Computed values

B2 AlCo (space group Pm-3m)
functional: r²SCAN+rVV10
DOS near EF (about ±0.4 eV): 0.456 states/eV per atom

NbTaY2Si2 (space group P-4m2), neutral hydrogen in an interstitial position (H_i), supercell size: 24 atoms
functional: r2SCAN
DOS near EF (about ±0.4 eV): 0.621 states/eV per atom

CuCo3 (space group P3m1)
functional: r2SCAN
DOS near EF (about ±0.4 eV): 0.690 states/eV per atom
spin polarization near the Fermi level: -61.82 %
highest spin moment of any atom: 1.801 Bohr magnetons

ThCo2P2 (space group P4/nmm), Bi substituting for P (4-fold site), 1 in 12
functional: r²SCAN+rVV10
DOS near EF (about ±0.4 eV): 0.369 states/eV per atom
spin polarization near the Fermi level: 4.85 %
net spin magnetic moment per cell: 4.234 Bohr magnetons
highest spin moment of any atom: 1.002 Bohr magnetons

CuAg4Mg5 (space group P4/mmm), nickel dopant on a silver site (Ni_Ag) (8-fold site), substitution level 1/16
functional: PBEsol
DOS near EF (about ±0.4 eV): 0.292 states/eV per atom

antiperovskite GaCr3N
functional: AM05
DOS near EF (about ±0.4 eV): 1.073 states/eV per atom

LaYMn4Si4 (space group P4/mmm)
functional: PBEsol
DOS near EF (about ±0.4 eV): 0.648 states/eV per atom
spin polarization near the Fermi level: -13.33 %
highest spin moment of any atom: 1.756 Bohr magnetons

Mo2TaBC (space group Pmc2_1)
functional: LDA
DOS near EF (about ±0.4 eV): 0.524 states/eV per atom

NiPdPtCo (space group I-4m2), neutral carbon in an interstitial position (C_i), supercell size: 32 atoms
functional: r2SCAN
DOS near EF (about ±0.4 eV): 0.945 states/eV per atom
spin polarization near the Fermi level: -59.37 %
highest spin moment of any atom: 2.161 Bohr magnetons

In2Cu3 (space group P-3m1), neutral missing copper atom (V_Cu) (11-fold site), supercell size: 45 atoms
functional: HSE06
DOS near EF (about ±0.4 eV): 0.177 states/eV per atom

Al6FeY2 (space group Fm-3m)
functional: LDA
remark: doubtful
DOS near EF (about ±0.4 eV): 0.564 states/eV per atom
highest spin moment of any atom: 0.000 Bohr magnetons

Ir3Ba2O9 (space group I23), phosphorus dopant on an oxygen site (P_O) (site 2 of 2), substitution level 1/18
functional: r²SCAN+SOC
DOS near EF (about ±0.4 eV): 0.413 states/eV per atom

MoTa2Si2C5 (space group P3m1), niobium dopant on a tantalum site (Nb_Ta) (site 1 of 2), 25% Nb substitution
functional: r2SCAN
DOS near EF (about ±0.4 eV): 0.421 states/eV per atom

Pt7Ru5 (space group Cm), neutral missing platinum atom (V_Pt) (site 1 of 7), supercell size: 36 atoms
functional: PBEsol
DOS near EF (about ±0.4 eV): 1.032 states/eV per atom

Mo5Ta3 (space group I4mm)
functional: PBEsol
DOS near EF (about ±0.4 eV): 0.519 states/eV per atom

In3Ni2 (space group P-3m1), lithium dopant on a nickel site (Li_Ni), substitution level 1/12
functional: SOGGA
DOS near EF (about ±0.4 eV): 0.339 states/eV per atom

HfVTa4Si4 (space group P4/m)
functional: LDA
DOS near EF (about ±0.4 eV): 0.547 states/eV per atom

In2CuAu3Sn3 (space group P3m1), neutral Au-on-In antisite (4-fold site), 36-atom cell
functional: r²SCAN+SOC
DOS near EF (about ±0.4 eV): 0.344 states/eV per atom

Sc2NO (space group R-3m), lutetium dopant on a scandium site (Lu_Sc), substitution level 1/26
functional: HSE06
DOS near EF (about ±0.4 eV): 0.213 states/eV per atom

CoFe3La2As2N2 (space group Cm)
functional: PBEsol
DOS near EF (about ±0.4 eV): 0.820 states/eV per atom
highest spin moment of any atom: 0.120 Bohr magnetons
excess enthalpy over a mechanical mixture of Cmcm LaCo2AsN and Cmcm LaFe2AsN: 1.743 meV atom⁻¹

CoW3B3 (space group Cmcm), molybdenum dopant on a tungsten site (Mo_W) (15-fold site), substitution level 1/18
functional: LDA
DOS near EF (about ±0.4 eV): 0.433 states/eV per atom

Ag3Pt5 (space group Cmmm)
functional: BEEF-vdW
DOS near EF (about ±0.4 eV): 0.828 states/eV per atom

CeSrI4 (space group C2/c)
functional: r2SCAN
DOS near EF (about ±0.4 eV): 0.438 states/eV per atom
spin polarization near the Fermi level: 71.95 %
highest spin moment of any atom: 1.479 Bohr magnetons

ScRuNiSi2 (space group I-4m2), neutral Ni vacancy, 25-atom cell
functional: PBEsol
DOS near EF (about ±0.4 eV): 0.528 states/eV per atom

CaPtSi (space group Pnma)
functional: r2SCAN
DOS near EF (about ±0.4 eV): 0.411 states/eV per atom

Sn2Pd3Mg2 (space group R3m), cadmium dopant on a palladium site (Cd_Pd) (site 2 of 3), substitution level 1/12
functional: SG4
DOS near EF (about ±0.4 eV): 0.379 states/eV per atom

Ni4AlGe (space group Pmc21), neutral Al-on-Ge antisite, 24-atom cell
functional: r2SCAN
DOS near EF (about ±0.4 eV): 0.550 states/eV per atom

Rh6In3B2Sn2 (space group P-62m), neutral missing tin atom (V_Sn), supercell size: 26 atoms
functional: PBEsol
DOS near EF (about ±0.4 eV): 0.486 states/eV per atom

Ca2YAu3 (space group C2/m), Hf substituting for Y, 1 in 4
functional: HISS
DOS near EF (about ±0.4 eV): 0.479 states/eV per atom

Pt3S2Se2Te2 (space group P3m1), N substituting for S (site 2 of 2), 1 in 8
functional: HSE06+D3(BJ)
DOS near EF (about ±0.4 eV): 0.129 states/eV per atom

BiIn (space group P4/nmm), phosphorus dopant on a bismuth site (P_Bi), 12.5% P substitution
functional: PBEsol
DOS near EF (about ±0.4 eV): 0.344 states/eV per atom

CoTiSi (space group P-62m)
functional: HSE06
DOS near EF (about ±0.4 eV): 0.330 states/eV per atom